CdSn3Zn2O6 [Cmm2] by vdW-DF-cx → density of states within about 0.4 eV of the Fermi level 0.156 states/eV per atom
Pb2LaTaO6 [R-3] by DFT-HSE06 → volume 15.6 Å³ per atom